BEEF-vdW run on Rb₄HgP₂ (space group R-3m, no. 166) finished: hole effective mass mh* harmonically averaged over directions = 2.286 m0